HSE06 gives Cl substituting for O (next to 2 Bi and 2 In) in In2BiO5 (space group C2/c) (1 in 20) (remark: doubtful: the average over energy may be far from the value at the Fermi level itself, and can even change the other way) a D(E) averaged from about 0.4 eV below to about 0.4 eV above E_F of 0.074 states/eV per atom.

MS0 gives a neutral Au vacancy (site 2 of 4) in YTiAu6 (space group Pmm2) (32-atom cell) a D(E) averaged from about 0.4 eV below to about 0.4 eV above E_F of 0.470 states/eV per atom.

HISS predicts that a Sc_Mo center in MoN (molybdenum mononitride) (space group No. 156) (1 out of 18) has a D(E) averaged from about 0.4 eV below to about 0.4 eV above E_F of 0.411 states/eV per atom.

r2SCAN gives Ti₃CrAl₂C₂ (space group No. 156) a D(E) averaged from about 0.4 eV below to about 0.4 eV above E_F of 0.468 states/eV per atom.

PBEsol predicts that Co substituting for Ru (next to 2 Mo, 5 Ru, 2 Ta and 4 W) in Ta2W2MoRu5 (space group P2/m) (1 in 15) has a D(E) averaged from about 0.4 eV below to about 0.4 eV above E_F of 0.642 states/eV per atom.

r²SCAN+rVV10 gives a Si_Ge center in Co₄Ga₃Ge (space group No. 146) (1 out of 4) a D(E) averaged from about 0.4 eV below to about 0.4 eV above E_F of 0.571 states/eV per atom, an electron spin polarization in an energy window around E_F of -48.72 %, a cell spin magnetic moment of 13.02 μB and a largest on-site spin moment of 1.175 μB.

HSE06 gives a neutral V_Zr center (3-fold site) in Zr₄GaN₃ (space group No. 194) (calculated in a cell of 48 atoms) a D(E) averaged from about 0.4 eV below to about 0.4 eV above E_F of 0.255 states/eV per atom.

PBEsol gives a neutral V_In center (site 2 of 5) in La₂CuIn₇ (space group No. 99) (calculated in a cell of 30 atoms) a D(E) averaged from about 0.4 eV below to about 0.4 eV above E_F of 0.411 states/eV per atom.

r²SCAN+SOC predicts that a neutral V_Cu center (8-fold site) in LaCu₆Si₂ (space group No. 123) (calculated in a cell of 36 atoms) has a D(E) averaged from about 0.4 eV below to about 0.4 eV above E_F of 0.346 states/eV per atom.

optB88-vdW gives a neutral Te vacancy (site 2 of 2) in Pt4SSe5Te2 (space group Pm) (24-atom cell) a D(E) averaged from about 0.4 eV below to about 0.4 eV above E_F of 0.343 states/eV per atom.

r²SCAN-L predicts that a neutral Si_Ni center in Ti₂CoNi₂Si₄ (space group No. 164) (calculated in a cell of 36 atoms) has a D(E) averaged from about 0.4 eV below to about 0.4 eV above E_F of 0.351 states/eV per atom.

r2SCAN gives a Cl_O center (next to 1 Cr and 2 Sc) in Sc₂IrCrO₈ (space group No. 65) (6.25% Cl-doped) a D(E) averaged from about 0.4 eV below to about 0.4 eV above E_F of 0.253 states/eV per atom, an electron spin polarization in an energy window around E_F of 51.98 %, a cell spin magnetic moment of 7 μB and a largest on-site spin moment of 1.789 μB.

r²SCAN+rVV10 predicts that Mn substituting for Co in PtCoO2 (space group R-3m) (1 in 7) has a D(E) averaged from about 0.4 eV below to about 0.4 eV above E_F of 0.264 states/eV per atom, an electron spin polarization in an energy window around E_F of 32.80 %, a cell spin magnetic moment of 3.872 μB and a largest on-site spin moment of 3.303 μB.

PBEsol predicts that a neutral V_C center (next to 4 Al) in Al₄Ta₂C₅ (space group No. 12) (calculated in a cell of 33 atoms) has a D(E) averaged from about 0.4 eV below to about 0.4 eV above E_F of 0.138 states/eV per atom.

r2SCAN predicts that Mn₂Co₅Ni (space group No. 139) has a D(E) averaged from about 0.4 eV below to about 0.4 eV above E_F of 0.827 states/eV per atom, an electron spin polarization in an energy window around E_F of -56.98 % and a largest on-site spin moment of 3.523 μB.

PBEsol gives TaGe₂ (tantalum digermanide) (space group No. 151) a D(E) averaged from about 0.4 eV below to about 0.4 eV above E_F of 0.323 states/eV per atom.

BEEF-vdW gives VMnNiGa (space group F-43m) a D(E) averaged from about 0.4 eV below to about 0.4 eV above E_F of 0.986 states/eV per atom.

r²SCAN+D3(BJ)-ATM gives Au₃GaAl₂ (space group No. 11) a D(E) averaged from about 0.4 eV below to about 0.4 eV above E_F of 0.253 states/eV per atom.

r2SCAN gives an I_Se center (site 3 of 3) in a sheet of VPtSe₃Te (5.56% I-doped) a D(E) averaged from about 0.4 eV below to about 0.4 eV above E_F of 0.225 states/eV per atom, an electron spin polarization in an energy window around E_F of 37.16 %, a cell spin magnetic moment of 6.697 μB and a largest on-site spin moment of 1.345 μB.

r²SCAN+D3(BJ) predicts that Ti₆IrGe₂ (space group No. 189) has a D(E) averaged from about 0.4 eV below to about 0.4 eV above E_F of 0.935 states/eV per atom.

optPBE-vdW predicts that a neutral V_P center (next to 1 Nb and 5 Ta) in Ta₄NbWP₆ (space group No. 44) (calculated in a cell of 36 atoms) has a D(E) averaged from about 0.4 eV below to about 0.4 eV above E_F of 0.363 states/eV per atom.

HSE06 gives As substituting for Ge in FeAl6Ge2 (space group P31m) (1 in 12) (remark: doubtful: the cells may differ in a second way, such as a distortion that only some of them made, so their differences needn't come from the stated change) a D(E) averaged from about 0.4 eV below to about 0.4 eV above E_F of 0.200 states/eV per atom.

HSE06 predicts that Cd substituting for Sn (site 2 of 5) in Y2Rh3Sn5 (space group Cmc21) (10% Cd) has a D(E) averaged from about 0.4 eV below to about 0.4 eV above E_F of 0.391 states/eV per atom.

PBEsol gives delta-titanium(II) hydride (space group No. 225) a D(E) averaged from about 0.4 eV below to about 0.4 eV above E_F of 0.463 states/eV per atom.